Al<sub>3</sub>BC (space group #194) / r²SCAN with spin–orbit coupling (remark: The undoped crystal's own electrons and holes change the coefficient by 10 μV/K or more up to 10¹⁸ per cm³ at 600 K and up to 10¹⁹ at 900 K, and the second set's often at heavier doping and lower temperature too. Those values hang on the gap, and on giving electrons and holes the same relaxation time. r2SCAN usually makes a gap too narrow. HSE06 gives these bands a gap of 0.99 eV) / undoped conductivity over relaxation time (300 K): 4.7e-06 ×10¹⁸ per Ω m s